1. amorphous SiO2 of low density, one HF molecule, at one cell's bottleneck, in a ring of 11 Si and 11 O atoms, centred 2.77 Å from the nearest atom of the undisturbed glass, closest contact H to O 1.93 Å: r2SCAN on r2SCAN+rVV10 geometries (remark: not checked against measurements; the glass is a bond-switching model; one of the path's saddles is unconfirmed, so the barrier may be too low; a lower path may be missing) barrier to permeation (highest point of the easiest path through the glass, relative to the free gas) -0.15 eV, barrier to diffusion (highest point of the easiest path through the glass, relative to the lowest site) 0.26 eV